Simulation summary

With DFT (PBEsol), we obtain for a neutral vanadium monovacancy (v_V) (next to 2 Pd and 12 V) in V7Pd [I4/mmm] (32 atoms per supercell) a density of states within about 0.4 eV of the Fermi level of 1.146 states/eV per atom.

With hybrid DFT (HSE06), we obtain for a neutral In-on-Sr antisite (18-fold site) in Sr5InAl8 [R-3m] (28-atom cell) a density of states within about 0.4 eV of the Fermi level of 0.372 states/eV per atom.

With vdW-DF-C09, we obtain for a neutral Ni-on-Ru antisite in LaNiRuGe2 [I-4m2] (25-atom cell) a density of states within about 0.4 eV of the Fermi level of 0.700 states/eV per atom.

Calculations on Ca2Ag3Ga4Al [P-4m2] with BEEF-vdW yield a density of states within about 0.4 eV of the Fermi level of 0.429 states/eV per atom.

Calculations on MnFeNi5Ga [Amm2] with DFT (PBEsol) yield a density of states within about 0.4 eV of the Fermi level of 1.084 states/eV per atom, a spin polarisation near the Fermi level of -14.75 %, a shear modulus (Hill average) of 77.78 GPa, a Young's modulus (Hill average) of 204.9 GPa, a highest zone-centre vibration of the computed cell of 299.1 cm⁻¹ and a largest spin moment on one atom of 2.861 μB.

With r2SCAN+SOC, we obtain for Nb8Al [Fmmm] a density of states within about 0.4 eV of the Fermi level of 1.019 states/eV per atom.

Calculations on a neutral Ta vacancy in Ta2WMoSe8 [P-6m2] (36-atom cell) with DFT (PBEsol) yield a density of states within about 0.4 eV of the Fermi level of 0.367 states/eV per atom.

With HSEsol, we obtain for an Au-for-Pd substitution (AuPd) in MgPd2Ag [P4/mmm] (1 out of 16) (remark: doubtful: the average over energy may be far from the value at the Fermi level itself, and can even change the other way) a density of states within about 0.4 eV of the Fermi level of 0.217 states/eV per atom.

Calculations on a Ti-for-Zr substitution (TiZr) (13-fold site) in Zr6FeSb2 [P-62m] (with 5.56% titanium) with hybrid DFT (HSE06) yield a density of states within about 0.4 eV of the Fermi level of 0.669 states/eV per atom.

Calculations on a neutral Cu monovacancy (VCu) (10-fold site) in Co3Cu3Al8 [P-1] (28 atoms per supercell) with SOGGA11 yield a density of states within about 0.4 eV of the Fermi level of 0.399 states/eV per atom.

With hybrid DFT (HSE06), we obtain for CoAgCu [C2/m] a density of states within about 0.4 eV of the Fermi level of 0.269 states/eV per atom, a spin polarisation near the Fermi level of -31.73 % and a largest spin moment on one atom of 2.124 μB.

Calculations on a Pb-for-Sn substitution (PbSn) in Ga5AlSn [P4/mmm] (1 out of 4) with DFT (r2SCAN) yield a density of states within about 0.4 eV of the Fermi level of 0.356 states/eV per atom.

Calculations on Ru9Ir5 [P3m1] with hybrid DFT (HSE06) yield a density of states within about 0.4 eV of the Fermi level of 0.677 states/eV per atom.

Calculations on Ni substituting for Ru (site 3 of 3) in Ru5Co2 [R-3m] (20% Ni) with DFT (LDA) yield a density of states within about 0.4 eV of the Fermi level of 1.339 states/eV per atom, a spin polarisation near the Fermi level of -11.40 %, a net spin moment of the cell of 2.315 μB and a largest spin moment on one atom of 1.338 μB.

With DFT (PBEsol), we obtain for V4Cu3Ni [Fmm2] a density of states within about 0.4 eV of the Fermi level of 0.946 states/eV per atom.

Calculations on Zn substituting for In in Pd3In [Pm-3m] (1 in 8) with r2SCAN+SOC yield a density of states within about 0.4 eV of the Fermi level of 0.732 states/eV per atom.